compound; symmetry; system; theory; remark; log10 of the diffusivity in m²/s (100 °C); log10 of the diffusivity in m²/s (400 °C); log10 of the diffusivity in m²/s (800 °C); activation energy of diffusion (Arrhenius slope at 400 °C) [eV]; log10 of the diffusion prefactor D0 in m²/s (400 °C)
TaSi2 (tantalum disilicide); P6222; interstitial hydrogen (H_i) diffusion, slowest axis, which lies in the (001) plane, without tunneling correction; r2SCAN+rVV10 + harmonic transition-state theory on rescaled r2SCAN geometries and vibrations; not checked against measurements; -13.0; -10.0; -8.7; 0.48; -6.4
Mo2C (dimolybdenum carbide); Pbcn; interstitial chlorine (Cl_i) diffusion, along [001], the fastest diffusion direction; PBEsol + harmonic transition-state theory on rescaled r2SCAN geometries and vibrations; "not checked against measurements; the lowest interstitial has a host atom off its site, which may take a high barrier to reach; in the undisturbed crystal it would dissolve less, bind to vacancies more strongly and perhaps move faster; the small cell strains the saddle, raising its energy; one saddle of the network is mostly a move of host atoms, with an assumed prefactor; most of the impurity would be trapped at vacancies, so a measured diffusivity would be lower; reaching this path from the most stable site may cost more"; -16.0; -12.0; -10.1; 0.67; -7.0